Computed values

formula, symmetry, system, method, remark, substitution energy E_sub [eV]
Ta3GeN, Cmcm, "Bi substituting for Ge, 1 in 6", r2SCAN+SOC, -, 3.21
Zr4TiC5, #12, "substitutional Na on the Zr site (Na_Zr) (site 1 of 2), 1 in 12", DFT-HSE06, doubtful: it includes the strain energy of another functional's geometry, 8.12